A surface Si atom (bonded to 3 O, and to Cl of the adsorbate; 1.2 Å below the adsorbate-free surface's top heavy atom) beside reacted Cl2 (split into CH3Cl (with CH3 from the slab, with no bond to the surface) and Cl (on Si)) on amorphous SiO2 with 4.1 Si-CH3 per nm² (coverage 0.69 per nm²) was studied in PBEsol ΔSCF on r²SCAN+rVV10 geometries (remark: its lab check passed, but had no case like this; one small patch, and a learned potential made the glass; other products may be lower), where its Si 2p3/2 BE (vs. E_vac of the adsorbate-free surface, one-point calibration to experiment) equals 108.10 eV and its Si 2p3/2 chemical shift referenced to the substrate's own Si 2p3/2 line equals 0.27 eV.
Within r²SCAN ΔSCF on r²SCAN+rVV10 geometries, a surface Si atom (bonded to H and 2 Si, and to O of the adsorbate; 1.0 Å below the adsorbate-free surface's top heavy atom) beside reacted RuO4 (split into O2Ru (on Si) and 2 × O (on Si)) on OH- and H-passivated Si(100)-2×1 (one of each per dimer, OH lining one side of the row and H the other) (surface coverage 0.85 nm⁻²) (remark: its lab check passed, but had no case like this; other products may be lower) is found to have a Si 2p3/2 BE (vs. E_vac of the adsorbate-free surface, one-point calibration to experiment) of 104.65 eV, a Si 2p3/2 chemical shift referenced to the substrate's own Si 2p3/2 line of 1.08 eV, an initial-state contribution to the Si 2p3/2 core-level shift relative to the substrate peak of 0.38 eV and a Si 2p3/2 core-level shift from the substrate line (final-state part only) of 0.70 eV.